DFT results

compound & space group & functional & remark & energy of mixing from SrPtAl2Si and SrPtGa2Si in the I4mm structure [meV/atom] \\
\hline
Ga$_3$AlPt$_2$Sr$_2$Si$_2$ & No. 5 & DFT (LDA) & doubtful: it includes the strain energy of another functional's geometry & 2.858 \\